First-principles data

1. I4/mmm Pt2Si(100) on P4/mmm SrNb4O6(001): r2SCAN+rVV10 work of separation W_sep 1.59 J/m2, shortest interfacial contact distance 3.14 Å, Φ(Pt2Si) − Φ(SrNb4O6) 4.35 eV